Computed values

| Formula | Symmetry | System | Method | Result | expt. |
|---|---|---|---|---|---|
| Mg₂CuZnO₄ | P4/mmm | - | r²SCAN | calculated density 5.353 g cm⁻³; mean nearest-neighbour distance 2.102 Å; cell length a 4.221 Å; unit-cell parameter c 4.205 Å; Cu-site bond length averaged over the 6 nearest neighbours 2.108 Å | - |
| Ga₂In₃N₄As | Imm2 | - | r²SCAN | calculated density 6.465 g cm⁻³; mean nearest-neighbour distance 2.129 Å; cell length a 3.517 Å; unit-cell parameter b 3.529 Å; unit-cell parameter c 25.46 Å; average first-shell bond length around the In site 2.170 Å | - |
| Ge₂SbVO₆ | Amm2 | - | GGA-PBE | calculated density 4.048 g cm⁻³; mean nearest-neighbour distance 1.873 Å; cell length a 7.384 Å; unit-cell parameter b 5.971 Å; unit-cell parameter c 7.701 Å; Ge-site bond length averaged over the 5 nearest neighbours 2.306 Å | - |
| Sn₂SiC | Cm | - | r²SCAN | calculated density 5.551 g cm⁻³; mean nearest-neighbour distance 2.206 Å; cell length a 12.45 Å; unit-cell parameter b 3.827 Å; unit-cell parameter c 7.033 Å; lattice angle β of the conventional cell 97.73 ° | - |
| ordered Ta₁.₅Nb₀.₅S₅ | P4mm | - | GGA-PBE | calculated density 3.297 g cm⁻³; mean nearest-neighbour distance 2.331 Å; cell length a 6.506 Å; unit-cell parameter c 11.38 Å; S-site bond length averaged over the 2 nearest neighbours 2.351 Å | - |
| Hg₂Ga | P6̄2m | - | GGA-PBE | calculated density 10.59 g cm⁻³; mean nearest-neighbour distance 3.033 Å; cell length a 8.313 Å; unit-cell parameter c 3.702 Å; average first-shell bond length around the Hg site 3.343 Å | - |
| Ge₂ZrSiO₆ | Pmm2 | - | GGA-PBEsol | calculated density 4.934 g cm⁻³; mean nearest-neighbour distance 1.862 Å; cell length a 3.807 Å; unit-cell parameter b 7.170 Å; unit-cell parameter c 4.446 Å; average first-shell bond length around the Si site 1.608 Å | - |
| GaYN₂ | P3m1 | - | GGA-PBE | calculated density 5.116 g cm⁻³; mean nearest-neighbour distance 2.044 Å; cell length a 3.561 Å; unit-cell parameter c 5.516 Å; Y-site bond length averaged over the 4 nearest neighbours 2.216 Å | - |
| Hf₃Nb₂Cr₃N₈ | Pm | - | GGA-PBEsol | calculated density 10.15 g cm⁻³; mean nearest-neighbour distance 2.114 Å; cell length a 5.439 Å; unit-cell parameter b 3.093 Å; unit-cell parameter c 9.799 Å; lattice angle β of the conventional cell 100.9 ° | - |
| GeSi₅C₆ | P3m1 | - | LDA | calculated density 3.774 g cm⁻³; mean nearest-neighbour distance 1.885 Å; cell length a 3.089 Å; unit-cell parameter c 15.18 Å; Ge-site bond length averaged over the 4 nearest neighbours 1.930 Å | - |
| Li₂GeCrS₆ | R3 | - | GGA-PBEsol | calculated density 3.135 g cm⁻³; mean nearest-neighbour distance 2.270 Å; cell length a 6.053 Å; unit-cell parameter c 16.57 Å; Cr-site bond length averaged over the 6 nearest neighbours 2.271 Å | - |
| Co₃InO₆ | R3 | - | GGA-PBEsol | calculated density 6.899 g cm⁻³; mean nearest-neighbour distance 1.895 Å; cell length a 4.958 Å; unit-cell parameter c 13.14 Å; Co-site bond length averaged over the 6 nearest neighbours 1.920 Å | - |
| B2 RhFe | - | - | GGA-PBEsol | calculated density 10.12 g cm⁻³; mean nearest-neighbour distance 2.567 Å; cell length a 2.964 Å; Fe-site bond length averaged over the 8 nearest neighbours 2.567 Å | a = 2.99 Å (B2) |
| zinc-blende gallium mononitride | - | biaxially strained by +1.2% in the (001) plane | GGA-PBEsol | calculated density 6.053 g cm⁻³; mean nearest-neighbour distance 1.954 Å; shortest bond length from Ga to its first coordination sphere 1.954 Å; longest Ga bond length in the first coordination shell 1.954 Å; out-of-plane strain normal to (001) -1.322 % | unstrained GaN (zincblende, F-43m): density = 6.095 g/cm³ |
| Pb3Nb2SnO9 | Cm | - | r²SCAN | calculated density 7.794 g cm⁻³; mean nearest-neighbour distance 2.054 Å; cell length a 10.58 Å; unit-cell parameter b 5.677 Å; unit-cell parameter c 7.711 Å; lattice angle β of the conventional cell 100.2 ° | - |
| Cd3ZnTe4 | P3m1 | - | GGA-PBE | calculated density 5.481 g cm⁻³; mean nearest-neighbour distance 2.795 Å; cell length a 4.593 Å; unit-cell parameter c 15.14 Å; Te-site bond length averaged over the 4 nearest neighbours 2.823 Å | - |